{"formula": "monoclinic SnC₂O₆", "sg": "C2", "xc": "WC", "ΔH_f [eV atom⁻¹]": -1.2}
{"formula": "monoclinic FeCoB₂", "sg": "Cc", "xc": "GGA-PBE", "ΔH_f [eV atom⁻¹]": -0.4}
{"formula": "trigonal AuCuSnBi", "sg": "P3m1", "xc": "MACE-MPA-0 (machine-learned potential)", "ΔH_f [eV atom⁻¹]": -0.1}
{"formula": "orthorhombic ordered Ta₀.₅Nb₀.₅C", "sg": "Ama2", "xc": "MACE-MPA-0 (machine-learned potential)", "ΔH_f [eV atom⁻¹]": -0.2}
{"formula": "rhombohedral BAlAsSb", "sg": "R3m", "xc": "MS2", "remark": "doubtful: it includes the strain energy of another functional's geometry", "ΔH_f [eV atom⁻¹]": 0.0}
{"formula": "Mn6ZnGaC2", "sg": "P4/mmm", "xc": "SCAN", "remark": "doubtful: it includes the strain energy of another functional's geometry", "ΔH_f [eV atom⁻¹]": 0.0}
{"formula": "orthorhombic AuAg₂In₃", "sg": "Fmm2", "xc": "GGA-PBE", "remark": "doubtful: it includes the strain energy of another functional's geometry", "ΔH_f [eV atom⁻¹]": 0.0}
{"formula": "cubic dicalcium plumbide (Ca₂Pb)", "sg": "Fm3̄m", "experimental value": "Ca2Pb (Pnma): formation enthalpy = -215.6 kJ/mol", "xc": "r²SCAN", "ΔH_f [eV atom⁻¹]": -0.7}
{"formula": "monoclinic Ta₂Mo₂S₅Se₃", "sg": "Pm", "xc": "PBE+D3(BJ)", "ΔH_f [eV atom⁻¹]": -0.9}
{"formula": "Cd2SeTe", "case": "sheet", "xc": "GGA-PBE", "remark": "doubtful: it includes the strain energy of another functional's geometry", "ΔH_f [eV atom⁻¹]": -0.3}
{"formula": "tetragonal PbWN₂Se₂", "sg": "P4mm", "xc": "PBE+D3(BJ)", "ΔH_f [eV atom⁻¹]": 0.2}
{"formula": "NbReSi", "sg": "P-62m", "xc": "GGA-PBE", "ΔH_f [eV atom⁻¹]": -0.5}
{"formula": "orthorhombic NaLaHf₂O₆", "sg": "Amm2", "xc": "GGA-PBEsol", "ΔH_f [eV atom⁻¹]": -3.3}
{"formula": "orthorhombic HoCr₂BP", "sg": "Cmcm", "xc": "GGA-PBE", "ΔH_f [eV atom⁻¹]": -0.5}
{"formula": "monoclinic niobium pentachloride (NbCl₅)", "sg": "P2₁/c", "experimental value": "NbCl5 (monoclinic, C2/m): formation enthalpy = -797.5 kJ/mol (298 K)", "xc": "optB88-vdW", "ΔH_f [eV atom⁻¹]": -1.5}
{"formula": "trigonal ordered PbSe₀.₅Te₀.₅", "sg": "P3m1", "xc": "r²SCAN", "ΔH_f [eV atom⁻¹]": -0.4}
{"formula": "hexagonal VWC₂", "sg": "P6̄m2", "xc": "PET-MAD-S 1.6 (machine-learned potential)", "ΔH_f [eV atom⁻¹]": -0.3}
{"formula": "orthorhombic CdHgH₂F₂", "sg": "Cmmm", "xc": "rev-vdW-DF2", "ΔH_f [eV atom⁻¹]": -0.7}
{"formula": "trigonal ordered In₀.₅Ga₀.₅Sb", "sg": "P3m1", "xc": "DFT-LDA", "ΔH_f [eV atom⁻¹]": -0.1}
{"formula": "cinnabar-type mercury telluride", "experimental value": "HgTe (F-43m): formation enthalpy = -33.9 kJ/mol, or -0.176 eV/atom (298 K)", "xc": "PET-OMAD-S (machine-learned potential)", "ΔH_f [eV atom⁻¹]": -0.1}
{"formula": "tetragonal Ba₃Fe₂O₅Te", "sg": "P4/mmm", "xc": "r2SCAN+rVV10", "remark": "doubtful: it includes the strain energy of another functional's geometry", "ΔH_f [eV atom⁻¹]": -2.2}
{"formula": "orthorhombic In₂Ga₂P₃As", "sg": "Pmm2", "xc": "DFT-LDA", "ΔH_f [eV atom⁻¹]": -0.3}
{"formula": "rhombohedral Al₂NP", "sg": "R3m", "xc": "PET-OMat-S (machine-learned potential)", "ΔH_f [eV atom⁻¹]": -0.7}
{"formula": "cubic palladium(II) selenide (PdSe)", "sg": "Fm3̄m", "xc": "r²SCAN", "ΔH_f [eV atom⁻¹]": -0.3}